| Formula | Space group | Theory | Density of states N(E) averaged over approximately EF ± 0.4 eV [states/eV per atom] |
|---|---|---|---|
| AuBi6Pt | C2/m | DFT (PBEsol) | 0.483 |
| CrIr6V | P-6m2 | vdW-DF-C09 | 0.643 |